First-principles data

## rhombohedral Mg₂SnHg₂S₅ (R3m), pressurized to 8 GPa
PBEsol results
theoretical VBM–CBM gap: 0.00 eV

## MnPdSeS3 (Cm), +0.8% uniaxial strain along [010]
r2SCAN+rVV10 results
unit-cell parameter a: 12.35 Å
b: 3.519 Å
c lattice constant: 6.020 Å
density: 4.891 g/cm^3
average nearest-neighbor distance ⟨d_NN⟩: 2.371 Å
shortest Pd–neighbor distance in the first coordination shell: 2.391 Å

## Pt2NiPdTe8 (P-1)
r2SCAN+rVV10 results
heat of formation: -0.36 eV/atom

## orthorhombic Mg₃FeO₄ (Cmmm)
r2SCAN+rVV10 results
remark: not the ground state; doubtful
effective mass of electrons: 3.91 m0

## cubic VCrMnGe (F-43m), under uniaxial strain of -1.2% in the [110] direction
r2SCAN results
remark: doubtful
average volume per atom: 12.3 Å³ per atom

## trigonal CsMoSeO₆ (P312)
MACE-MPA-0 (machine-learned potential) results
Hill-averaged shear modulus G_H: 14.73 GPa
Hill Young's modulus E_H: 39.15 GPa
single-crystal elastic constant C11: 101.0 GPa
single-crystal elastic constant C12: 49.01 GPa
single-crystal elastic constant C13: 13.17 GPa
single-crystal elastic constant C33: 41.09 GPa

## YFeC2 (P4/nmm)
r2SCAN results
remark: doubtful
bulk modulus B_0: 139 GPa

## monoclinic Fe₃Co (P2/m)
PET-OMat-S (machine-learned potential) results
heat of formation: -0.02 eV/atom

## trigonal Cd₃Hg₃Se₅Te (P3m1)
SG4 results
remark: without LO-TO splitting
highest optical phonon frequency at Γ: 188 cm-1

## cubic potassium hexaboride (Pm-3m)
PET-MAD-S 1.6 (machine-learned potential) results
polycrystalline longitudinal sound velocity: 10.02 km/s
transverse sound velocity v_t of the polycrystalline aggregate: 6.276 km/s
Debye temperature from elastic wave velocities: 934.4 K

## monoclinic BiIn₅S₂Te₇ (Cm)
HISS results
theoretical lowest direct bandgap: 0.927 eV

## tetragonal CaLaZn (I4mm)
vdW-DF-C09 results
heat of formation: -0.12 eV/atom

## trigonal VSnS₂Se₂ (P-3m1)
vdW-DF-cx results
DOS within ~0.2 eV of E_F: 0.286 states/eV per atom
spin polarization P close to the Fermi level: 82.36 %
maximum local spin moment: 1.217 μ_B

## La2PtAu (Pmc21)
r2SCAN results
heat of formation: -1.10 eV/atom

## tetragonal Sc₂Bi₂TeSe (P4mm), (100) plane strained biaxially by -1%
r2SCAN results
DOS within ~0.2 eV of E_F: 0.140 states/eV per atom
energy difference ΔE with respect to the unstrained lattice: 1.530 meV atom⁻¹
mean in-plane normal stress in the tension-positive convention: -0.923 GPa

## cubic UNi₄In (F-43m), under uniaxial strain of +0.5% in the [110] direction
PBEsol results
net magnetization: 0.04 μ_B/atom